formula; symmetry; system; theory; computed minimum direct band gap [eV]
Te2Se; R3m, no. 160; -3% (0001) biaxial strain, out-of-plane dimension fixed; HSE06+D3(BJ); 1.046